Simulation summary

Cs2Li2HfS4 (C222) was studied in r²SCAN, where its orientationally averaged effective hole mass (harmonic average) equals 1.379 m_0.
Within PBEsol, β-NaC2N3 (remark: doubtful) is found to have an orientationally averaged effective hole mass (harmonic average) of 4.468 m_0.
Within PBEsol, CaIn2SiO6 (Cc) (remark: doubtful) is found to have an orientationally averaged effective hole mass (harmonic average) of 2.455 m_0.
Within HSE06, Li9BiSb2 (Immm) (+1.5% equibiaxial strain in (001)) (remark: doubtful: the k-points may have missed a band edge, or a crossing of bands) is found to have an orientationally averaged effective hole mass (harmonic average) of 0.247 m_0.
Al3GaO4 (C2) (+1% equibiaxial strain in (001)) was studied in PBEsol, where its orientationally averaged effective hole mass (harmonic average) equals 1.091 m_0, its median photon energy of the optical transitions equals 6.359 eV, its strain energy E_s equals 2.100 meV per atom and its mean in-plane normal stress in the tension-positive convention equals 2.874 GPa.
Within r²SCAN+D3(BJ), La2PbI2 (R-3m) is found to have an orientationally averaged effective hole mass (harmonic average) of 0.662 m_0 and a median photon energy of the optical transitions of 1.904 eV.
Pb2HgS2Te (Cm) was studied in TASK, where its orientationally averaged effective hole mass (harmonic average) equals 0.392 m_0.
Within OFR2, Mg2Hg2ZnTe5 (I-4m2) is found to have an orientationally averaged effective hole mass (harmonic average) of 0.227 m_0.
Ba2SnTe3 (C2/c) was studied in optB86b-vdW (remark: doubtful), where its orientationally averaged effective hole mass (harmonic average) equals 1.390 m_0.
C10H4As2S2 (P21/c) was studied in r²SCAN+D3(BJ) (remark: doubtful), where its orientationally averaged effective hole mass (harmonic average) equals 4.446 m_0.
Within mBEEF, SO3 (P21/c) (+6.75% shear deformation between [001] and [010]) is found to have an orientationally averaged effective hole mass (harmonic average) of 3.981 m_0 and a median photon energy of the optical transitions of 11.53 eV.
PbCdSe2 (P3m1) (pressure: 6 GPa) was studied in r²SCAN, where its orientationally averaged effective hole mass (harmonic average) equals 0.758 m_0.
C4H16B5NO11 (P1) was studied in HSE06+D3 (remark: doubtful), where its orientationally averaged effective hole mass (harmonic average) equals 7.441 m_0.
Within r²SCAN, BaSr2Ti3O9 (P-3m1) (+0.8% equibiaxial strain in (0001)) is found to have an orientationally averaged effective hole mass (harmonic average) of 1.176 m_0, a strain energy E_s of 1.673 meV per atom and a mean in-plane normal stress in the tension-positive convention of 3.057 GPa.
Li2Ta2SeTe3 (P3m1) was studied in PBEsol, where its orientationally averaged effective hole mass (harmonic average) equals 0.818 m_0, its Hill shear modulus equals 39.89 GPa, its E_VRH equals 98.06 GPa, its elastic modulus C11 equals 131.3 GPa and its elastic modulus C12 equals 30.05 GPa.
Ba2AlTaO6 (Fm-3m) was studied in vdW-DF3-opt1, where its orientationally averaged effective hole mass (harmonic average) equals 1.188 m_0.
Ag2PbSiO4 (I-4) was studied in PBEsol, where its orientationally averaged effective hole mass (harmonic average) equals 1.386 m_0.
Within LAK, Ba2PbMoO6 (C2/m) (remark: doubtful) is found to have an orientationally averaged effective hole mass (harmonic average) of 0.411 m_0.
Within LDA, NaBaTiBiO6 (F-43m) (remark: doubtful) is found to have an orientationally averaged effective hole mass (harmonic average) of 1.271 m_0.
Ba4Sn3O10 (I4/mmm) was studied in r²SCAN (remark: doubtful), where its orientationally averaged effective hole mass (harmonic average) equals 1.427 m_0.
Within optPBE-vdW, C6H6Se6 (P21/c) is found to have an orientationally averaged effective hole mass (harmonic average) of 1.552 m_0.
Ga3Al2P4As (R3m) was studied in PBEsol, where its orientationally averaged effective hole mass (harmonic average) equals 0.236 m_0.
Within LDA, Li4CdN2 (C2/m) (+2.4% biaxial strain in the (0001) plane, other dimensions held) is found to have an orientationally averaged effective hole mass (harmonic average) of 1.166 m_0, a strain energy E_s of 5.824 meV per atom and a mean in-plane normal stress in the tension-positive convention of 3.480 GPa.
NaBrF6 (R-3m) was studied in PBEsol, where its orientationally averaged effective hole mass (harmonic average) equals 1.635 m_0.